{"compound": "clean Mo(110) surface", "system": "C atom (bonded to O, and to 3 Mo of the surface) of intact adsorbed CO, surface concentration Γ = 0.89 nm⁻²", "method": "r2SCAN ΔSCF on r2SCAN+rVV10 geometries", "binding energy Eb of the carbon 1s level with respect to the Fermi energy after calibration to one experimental line [eV]": 284.57}
{"compound": "α-cristobalite SiO2(101) with 4.9 Q³ silanols/nm²", "system": "C atom (in CH3Al; bonded to 3 H and Al) of the adsorbed product of the step O-AlMe2* + H → O-AlMe* + CH4 (earlier: AlMe3 monomer binds at O-H and loses Me as CH4), surface concentration Γ = 0.61 nm⁻²", "method": "HSE06 ΔSCF on r2SCAN+rVV10 geometries", "remark": "its lab check passed, but had no case like this; the product may have lower forms", "C 1s binding energy (referenced to the vacuum level of the adsorbate-free surface, calibrated to one measured line) [eV]": 289.13}
{"compound": "O(2×2)/Ru(0001) surface with hcp-site O at 1/4 ML coverage", "system": "C atom (in C8H10O2Ru; bonded to O and Ru, and to 3 Ru of the surface; one of 2 alike) of the adsorbed product of the step Ru(dmbd)(CO)3 → Ru(dmbd)(CO)2* + CO* (dmbd = 2,3-dimethylbutadiene), surface concentration Γ = 0.99 nm⁻²", "method": "PBEsol ΔSCF on r2SCAN+rVV10 geometries", "remark": "its lab check passed, but had no case like this; the product may have lower forms", "binding energy Eb of the carbon 1s level with respect to the Fermi energy after calibration to one experimental line [eV]": 285.55}
{"compound": "hydroxyl-covered monoclinic HfO2(-111) with OH densities of 2.3 nm⁻² (terminal) and 2.3 nm⁻² (bridging)", "system": "C atom (in C2H7N, which has no bond to the surface; bonded to 3 H and N; one of 2 alike) of reacted Hf(NMe2)4 (split into C6H18HfN3 (on Hf and O) and C2H7N (with H from the slab, with no bond to the surface)), surface concentration Γ = 0.76 nm⁻²", "method": "r2SCAN ΔSCF on r2SCAN+rVV10 geometries", "remark": "its lab check passed, but had no case like this; other products may be lower", "C 1s binding energy (referenced to the vacuum level of the adsorbate-free surface, calibrated to one measured line) [eV]": 290.78}
{"compound": "pristine α-Al2O3(0001)", "system": "C atom (bonded to 2 H, C and Al; C-C 1.54 Å, C-Al 2.00 Å) of intact adsorbed AlEt3, surface concentration Γ = 0.73 nm⁻²", "method": "HSE06 ΔSCF on r2SCAN+rVV10 geometries", "remark": "its lab check passed, but had no case like this; at best metastable, as a reacted form is lower", "C 1s binding energy (referenced to the vacuum level of the adsorbate-free surface, calibrated to one measured line) [eV]": 288.25}
{"compound": "bare Pt(111)", "system": "C atom (in C9H9O3Ru; bonded to 2 H and C, and to Pt of the surface) of the adsorbed product of the step Ru(dmbd)(CO)3 → C9H9O3Ru* + H* (Ru(dmbd)(CO)3 dissociates at a C-H bond of one of the diene's methyls; dmbd = 2,3-dimethylbutadiene), coverage 0.94 per nm²", "method": "RPBE ΔSCF on r2SCAN+rVV10 geometries", "remark": "its lab check passed, but had no case like this; the program warned about the relaxation's electronic state; the product may have lower forms", "binding energy Eb of the carbon 1s level with respect to the Fermi energy after calibration to one experimental line [eV]": 283.65}
{"compound": "dimerized (100) face of Si0.5Ge0.5, each dimer carrying OH on its silicon atom and H on its germanium atom, with the OH groups zigzagging from side to side along the row", "system": "C atom (in CO2; bonded to 2 O, and to Ge of the surface) of reacted CO2 (inserted into a surface Ge-Si bond), surface concentration Γ = 0.82 nm⁻²", "method": "HSE06 ΔSCF on r2SCAN+rVV10 geometries", "remark": "one random arrangement of the alloy; other products may be lower; less sure, as electrons probably drifted into a level that the hole pulls down", "C 1s binding energy (referenced to the vacuum level of the adsorbate-free surface, calibrated to one measured line) [eV]": 292.18}